Computed values

At the RPBE on rescaled r2SCAN geometries level, a free-standing 0.21 nm thick (0001) film of VSi2 in P6222 (1 atomic layer, 300 K, current along [11-20]) (remark: not checked against measurements) shows a ballistic conductance per unit width of 3.43 G₀/nm, a ballistic Landauer conductance per cross-sectional area G/A of 1.25 ×10¹⁵ S/m², a conductance per unit cross section relative to bulk in the ballistic limit of 2.99, a conductivity normalised by its bulk value at the same constant τ of 9.75 and a relative contribution of the majority spin channel to the total ballistic conductance of 43 %.